| formula | symmetry | method | volume per atom [A^3/atom] |
|---|---|---|---|
| Ba$_2$O$_6$SnZr | P4/mmm, no. 123 | rigid-ion Morse (force field) | 14.4 |